First-principles data

C (Fd-3m), Hf_C defect, charge -1, spin 1/2, about D2d symmetry, nucleus: C with 4 C at 1.49 to 1.57 Å, 2.6 Å from the atom with the most spin, mean of 8 alike; r2SCAN on HSE06 geometries (remark: in a test radical the isotropic part was over 25% off the all-electron value); ¹³C isotropic hyperfine parameter a_iso: 60.3 MHz; anisotropic ¹³C HFC A_aniso (A∥ = A_iso + 2A_aniso): 0.70 MHz